compound	system	method	remark	result
clean 2×1-reconstructed Si(001) surface	band of the antisymmetric P-H stretch of PH2 bonded to Ge (one mode per cell) at the reacting site after the step PH3(g) → PH2* + H* (at the two atoms of one dimer (bare Ge and bare Ge)), cell covering 2.4 square nanometres	r2SCAN+rVV10	the product may have lower forms	harmonic wavenumber 2359 cm-1; anharmonic wavenumber (Morse estimate) 2266 cm-1; harmonic wavenumber with D in place of H 1695 cm-1
α-quartz SiO₂	substitutional carbon impurity at the oxygen site neighboring a hydrogen interstitial defect (C_O–Hᵢ), charge 0, C1 symmetry, local vibrational mode: the 2nd highest of 2, a bend or wag of H across its bond to C, in a phonon gap	RPBE at r2SCAN's lattice	its lab check passed, but had no case like this	harmonic wavenumber 905 cm-1